| crystal | symmetry | system | functional | remark | result |
|---|---|---|---|---|---|
| Ge2NCl | Pmn21, no. 31 | nanosheet, 2 ML | rev-vdW-DF2 | - | mean distance to the closest neighbouring atom 2.151 Å; separation of the outermost nuclei along the surface normal 17.82 Å; mean interlayer distance 10.13 Å |
| MgZnTe2 | P3m1, no. 156 | neutral tellurium monovacancy (next to 3 Mg and 1 Zn), 36-site supercell, all Δμ = 0 relative to the elemental phases | PET-MAD-S 1.6 (machine-learned potential) | - | formation enthalpy 3.70 eV |
| HfTi2VO8 | Cmm2, no. 35 | substitutional chromium impurity at the titanium site (site 2 of 2), sublattice concentration 1/4 | r²SCAN | - | N(E) within ~0.4 eV of EF 0.046 states/eV per atom; spin polarization P close to the Fermi level 68.17 %; total spin moment ms of the cell 4 μ_B; largest local magnetic moment (spin contribution) 2.354 μ_B |
| GeSiO4 | P-421m, no. 113 | neutral hydrogen in an interstitial position, 24-site supercell, all Δμ = 0 relative to the elemental phases | LDA | doubtful: it includes the strain energy of another functional's geometry | formation enthalpy 2.38 eV |
| Ni8Ge5Si3 | Pm, no. 6 | - | SevenNet-0 (machine-learned potential) | - | formation energy per atom -0.37 eV atom⁻¹ |
| YSc5N6 | Cmmm | (010) surface, 13.6 Å film | r²SCAN | - | ionisation energy 3.94 eV |
| Na2Sr2CS | P-6 | As substituting for S (site 2 of 3), 1 in 6 | PBEsol | - | a-axis length 7.293 Å; c-axis lattice parameter 8.517 Å; average distance from the dopant site to its 9 nearest neighbors 3.055 Å; relative change in volume per atom 1.368 % |
| GaAl3As4 | Amm2, no. 38 | neutral gallium interstitial, 64-site supercell, all Δμ = 0 relative to the elemental phases | r²SCAN | doubtful | formation enthalpy 3.20 eV |